## beta-Ga2O3 (C2/m, No. 12), Hf_{Ga} defect, octahedral Ga site, charge +1, no free-carrier scattering, 1e20 defects/cm³, averaged over directions
r2SCAN + T-matrix and Boltzmann transport results
remark: this method missed its lab check on dopants that give free carriers; the defect's scattering is probably a little low
lattice thermal conductivity κL at 300 K including only the force-constant perturbation of the defect: 17.3 W m⁻¹ K⁻¹

## ZnInGaO4 (R3m), W on In's site, ordered model, charge +3, no free-carrier scattering, 1e20 defects/cm³
r2SCAN + T-matrix and Boltzmann transport results
remark: this method missed its lab check on dopants that give free carriers; the defect's scattering is probably a little low; the change in the bonds probably reaches beyond the atoms calculated; the real, disordered material conducts heat much less well
phonon thermal conductivity normal to the c-axis at 300 K: 17.4 W m⁻¹ K⁻¹
κL ∥ c at 300 K: 14.1 W m⁻¹ K⁻¹

## monoclinic HfO2 (P21/c), In on Hf's site, charge -1, no free-carrier scattering, averaged over directions
r2SCAN + T-matrix and Boltzmann transport results
remark: this method missed its lab check on dopants that give free carriers; the defect's scattering is probably a little low; the host's anharmonic force constants fit less well than usual
κL at 300 K with 1 × 10¹⁷ defects/cm³: 13.0 W m⁻¹ K⁻¹
300 K lattice thermal conductivity at a defect density of 1E18 cm-3: 13.0 W m⁻¹ K⁻¹
phononic thermal conductivity at 300 K with 1 × 10¹⁹ defects per cubic centimetre: 13.0 W m⁻¹ K⁻¹
κph (T = 300 K, N_def = 1 × 10²⁰ cm⁻³): 12.4 W m⁻¹ K⁻¹
lattice thermal conductivity (LTC) with 1 × 10^21 defects/cm^3 at T = 300 K: 9.31 W m⁻¹ K⁻¹

## wurtzite GaN (P6_3mc, No. 186), As_{N} defect, neutral, 1e20 defects/cm³, averaged over directions
r2SCAN + T-matrix and Boltzmann transport results
remark: this method missed its lab check
lattice thermal conductivity κL at 300 K for a boundary mean free path of 20 nm: 16.6 W m⁻¹ K⁻¹
lattice thermal conductivity κL at 300 K for a boundary mean free path of 100 nm: 37.0 W m⁻¹ K⁻¹
lattice thermal conductivity κL at 300 K for a boundary mean free path of 1000 nm: 71.7 W m⁻¹ K⁻¹

## β-Si3N4 (P63/m), Y on Si's site, charge -1, no free-carrier scattering, 1e20 defects/cm³
PBEsol (partly with r2SCAN force constants) + T-matrix and Boltzmann transport results
remark: the same calculation in r2SCAN missed its lab check on dopants that give free carriers; the defect's scattering is probably a little low; this method makes the pure crystal's conductivity far too high
phonon thermal conductivity normal to the c-axis at 300 K: 37.4 W m⁻¹ K⁻¹
κL ∥ c at 300 K: 67.8 W m⁻¹ K⁻¹

## 2H-AlN, Pb_{Al} defect, charge -1, no free-carrier scattering, 1e20 defects/cm³, averaged over directions
r2SCAN + T-matrix and Boltzmann transport results
remark: this method missed its lab check on dopants that give free carriers
lattice thermal conductivity at 300 K with defect scattering from the mass difference only: 118 W m⁻¹ K⁻¹

## cubic In2O3, N_{O} defect, neutral, 1 unpaired electron, 1e20 defects/cm³
HSE06 (partly with r2SCAN force constants) + T-matrix and Boltzmann transport results
remark: the same calculation in r2SCAN missed its lab check; leaves out scattering by the defect's spin or reorientation
lattice thermal conductivity at 300 K with defect scattering from the mass difference only: 12.8 W m⁻¹ K⁻¹
lattice thermal conductivity κL at 300 K including only the force-constant perturbation of the defect: 12.1 W m⁻¹ K⁻¹

## 3C-SiC (F-43m), V on Si's site, charge +1, no free-carrier scattering, 1e20 defects/cm³
HSE06 (partly with r2SCAN force constants) + T-matrix and Boltzmann transport results
remark: the same calculation in r2SCAN missed its lab check on dopants that give free carriers; may not be converged in the phonon mesh; from a small supercell, whose images affect the defect strongly
lattice thermal conductivity at 300 K with defect scattering from the mass difference only: 364 W m⁻¹ K⁻¹

## diamond cubic Si, Au_{i} defect, charge +1, no free-carrier scattering
HSE06 (partly with r2SCAN force constants) + T-matrix and Boltzmann transport results
remark: the same calculation in r2SCAN missed its lab check on dopants that give free carriers; from a small supercell, whose images affect the defect strongly; rough, as an atom is too loosely held to be harmonic
κL at 300 K with 1 × 10¹⁷ defects/cm³: 171 W m⁻¹ K⁻¹
300 K lattice thermal conductivity at a defect density of 1E18 cm-3: 159 W m⁻¹ K⁻¹
phononic thermal conductivity at 300 K with 1 × 10¹⁹ defects per cubic centimetre: 120 W m⁻¹ K⁻¹
κph (T = 300 K, N_def = 1 × 10²⁰ cm⁻³): 49.0 W m⁻¹ K⁻¹

## BN (F-43m), H on N's site, charge -2, H relaxed off the site, like an interstitial beside a vacancy, no free-carrier scattering, 1e20 defects/cm³
HSE06 (partly with r2SCAN force constants) + T-matrix and Boltzmann transport results
remark: the same calculation in r2SCAN missed its lab check on dopants that give free carriers; from a small supercell, whose images affect the defect strongly
lattice thermal conductivity at 300 K with defect scattering from the mass difference only: 790 W m⁻¹ K⁻¹

## sapphire (Al2O3), C_{O} defect, charge -1, 1 unpaired electron, no free-carrier scattering, 1e20 defects/cm³, averaged over directions
r2SCAN + T-matrix and Boltzmann transport results
remark: this method missed its lab check on dopants that give free carriers; the defect's scattering is probably a little low; leaves out scattering by the defect's spin or reorientation
lattice thermal conductivity κL at 300 K including only the force-constant perturbation of the defect: 36.7 W m⁻¹ K⁻¹

## wurtzite ZnO, oxygen vacancies, neutral, 1e20 defects/cm³, averaged over directions
r2SCAN + T-matrix and Boltzmann transport results
remark: this method missed its lab check; a lower structure may have been missed; this charge state may not be the stable one
lattice thermal conductivity κL at 300 K for a boundary mean free path of 20 nm: 9.09 W m⁻¹ K⁻¹
lattice thermal conductivity κL at 300 K for a boundary mean free path of 100 nm: 15.9 W m⁻¹ K⁻¹
lattice thermal conductivity κL at 300 K for a boundary mean free path of 1000 nm: 24.6 W m⁻¹ K⁻¹

## zincblende AlP (F-43m, No. 216), Sn_{Al} defect, charge +1, no free-carrier scattering
HSE06 (partly with r2SCAN force constants) + T-matrix and Boltzmann transport results
remark: the same calculation in r2SCAN missed its lab check on dopants that give free carriers; the defect's scattering is probably a little low
κL at 300 K with 1 × 10¹⁷ defects/cm³: 105 W m⁻¹ K⁻¹
300 K lattice thermal conductivity at a defect density of 1E18 cm-3: 101 W m⁻¹ K⁻¹
phononic thermal conductivity at 300 K with 1 × 10¹⁹ defects per cubic centimetre: 83.3 W m⁻¹ K⁻¹
κph (T = 300 K, N_def = 1 × 10²⁰ cm⁻³): 46.5 W m⁻¹ K⁻¹
lattice thermal conductivity (LTC) with 1 × 10^21 defects/cm^3 at T = 300 K: 15.8 W m⁻¹ K⁻¹

## cubic diamond (C), O_{i} defect, neutral, 1e20 defects/cm³
PBEsol (partly with r2SCAN force constants) + T-matrix and Boltzmann transport results
remark: the same calculation in r2SCAN missed its lab check; from a small supercell, whose images affect the defect strongly
lattice thermal conductivity κL at 300 K for a boundary mean free path of 20 nm: 68.2 W m⁻¹ K⁻¹
lattice thermal conductivity κL at 300 K for a boundary mean free path of 100 nm: 206 W m⁻¹ K⁻¹
lattice thermal conductivity κL at 300 K for a boundary mean free path of 1000 nm: 503 W m⁻¹ K⁻¹

## cubic GaAs, Ge_{As} defect, charge -1, no free-carrier scattering, 1e20 defects/cm³
HSE06 (partly with r2SCAN force constants) + T-matrix and Boltzmann transport results
remark: the same calculation in r2SCAN missed its lab check on dopants that give free carriers; the defect's scattering is probably a little low; the change in the bonds probably reaches beyond the atoms calculated
lattice thermal conductivity κL at 300 K for a boundary mean free path of 20 nm: 7.05 W m⁻¹ K⁻¹
lattice thermal conductivity κL at 300 K for a boundary mean free path of 100 nm: 16.1 W m⁻¹ K⁻¹
lattice thermal conductivity κL at 300 K for a boundary mean free path of 1000 nm: 30.8 W m⁻¹ K⁻¹

## MgO (Fm-3m, No. 225), Al_{Mg} defect, charge +1, no free-carrier scattering, 1e20 defects/cm³
PBEsol (partly with r2SCAN force constants) + T-matrix and Boltzmann transport results
remark: the same calculation in r2SCAN missed its lab check on dopants that give free carriers
lattice thermal conductivity at 300 K with defect scattering from the mass difference only: 54.1 W m⁻¹ K⁻¹